We ran SCAN on YScSn in No. 129 and found that its formation energy is -0.78 eV/atom.
When MoPd3 in No. 166 (+2.25% shear strain between [1-100] and [11-20]) is calculated with r2SCAN, the computed band gap is 0.00 eV.
When InGa3Te3S in No. 156 (-2% biaxial strain in the (0001) plane) is calculated with SCAN+rVV10, the volume is 28.5 Å³/atom.
When ZrS2 in R-3m (+3% biaxial strain in the (0001) plane) is calculated with vdW-DF2, the computed smallest direct gap is 1.245 eV.